Crystal, Symmetry, Case, Method, Lowest optical phonon frequency at Γ (imaginary shown as negative) [cm⁻¹]
ordered W0.75Mo0.25S0.75Se1.25, "P3m1, #156", (0001) in-plane biaxial strain of +1%, PET-OMAD-S+D3(BJ) (machine-learned potential), 21.83
CsCd2BO3BrCl, R3, -, MACE-MPA-0 (machine-learned potential), 15.33
AgF2, "P21/c, #14", "(001) biaxial strain, ε_∥ = +1%, ε_⊥ = 0", r2SCAN meta-GGA, 49.26
rhombohedral BN, -, pressure: 1.5 GPa, r2SCAN+rVV10, 754.2